LaAsS (space group Pnma, orthorhombic) | r2SCAN+D4 | density 5.73 g/cm³ | decomposition energy (negative if stable) -97 meV per atom | total density of states (TDOS) at E_F 0.00 per eV per atom
Fe3Rh3Pt2 (space group P4/mmm) | DFT-r2SCAN | density 13.15 g/cm³ | cohesion energy 5.40 eV atom⁻¹ | total density of states (TDOS) at E_F 0.723 per eV per atom
CaInTe2 (space group P-3m1) | vdW-DF-cx | density 5.53 g/cm³ | decomposition energy (negative if stable) 37 meV per atom | total density of states (TDOS) at E_F 0.34 per eV per atom
CsTaMoReTe3 (space group P21/m, monoclinic) | DFT-r2SCAN | density 7.58 g/cm³ | decomposition energy (negative if stable) 19 meV per atom | cohesion energy 4.70 eV atom⁻¹ | total density of states (TDOS) at E_F 0.17 per eV per atom